First-principles data

We ran r2SCAN+rVV10 on monoclinic ClRbSe2Th [P21/m] and found that its electron band mass is 1.10 m₀.